First-principles data

| crystal | symmetry | functional | result | experimental value |
|---|---|---|---|---|
| ordered Hf₀.₅Ti₀.₅WC₂ | #164 | DFT-r2SCAN | volume per atom 10.7 Å^3/atom | - |
| cadmium telluride (CdTe) | - | DFT-HSE06 | calculated direct band gap 1.57 eV | band gap = 1.44 eV (β, 300 K) |